First-principles data

Compound & Case & Functional & Remark & Result \\
\hline
otherwise H-terminated Ge(001)-(2×1) & reaction Si2H6(g) → SiH3* + SiH3* (dissociative adsorption) at the two atoms of one dimer (bare Ge and bare Ge), 2.56 nm² supercell & r2SCAN+rVV10 & - & TS bond distance Si-Ge, shorter of the two bonds formed in the reaction 2.83 Å; TS bond distance Si-Ge, longer of the two bonds formed in the reaction 3.43 Å; TS bond length of the Si–Si bond that is cleaved 2.48 Å; lower-bound estimate of the transition structure's imaginary frequency 108 1/cm \\
2×1-reconstructed clean Si(001) & reaction SiH2Cl2(g) → SiHCl2* + H* (dissociative adsorption) at neighbouring atoms of two dimers in one row (bare Ge and bare Ge), 2.36 nm² supercell & r2SCAN+rVV10 & - & transition-state interatomic distance of the Si–Ge bond made in the reaction 2.69 Å; transition-state interatomic distance of the H–Ge bond made in the reaction 1.87 Å; transition-state interatomic distance of the Si–H bond broken in the reaction 1.65 Å; lower-bound estimate of the transition structure's imaginary frequency 105 1/cm \\
Si(100)-(2×1) passivated with one Cl per dimer atom (two per dimer) & etch step (*Ge)2SiCl2 → the surface without it + SiCl2(g) (SiCl2 leaving; once the site has reacted with 1 Cl2; Ge in place of three of the site's Si neighbours), 1.18 nm² supercell & r2SCAN+rVV10 & includes the strain of a crowded layer; the saddle may be that of another motion & Si–Ge distance at the saddle point, shorter of two bonds broken by the reaction 3.59 Å; r‡(Si-Ge), longer of two cleaved bonds 4.39 Å; lower-bound estimate of the imaginary harmonic frequency at the transition state 29 1/cm \\
adsorbate-free Si$_{0.75}$Ge$_{0.25}$(001)-(2×1) with its in-plane lattice constrained to that of Si (−1.0%) & reaction Si2H6(g) → Si2H5* + H* (dissociative adsorption; Si2H5 goes to the Ge atom and H to the Si atom) at the two atoms of one dimer (bare Si and bare Ge), 2.36 nm² supercell & r2SCAN+rVV10 & one random arrangement of the alloy & transition-state interatomic distance of the Si–Ge bond made in the reaction 2.84 Å; transition-state interatomic distance of the H–Si bond made in the reaction 1.58 Å; transition-state interatomic distance of the Si–H bond broken in the reaction 1.79 Å; lower-bound estimate of the transition structure's imaginary frequency 115 1/cm \\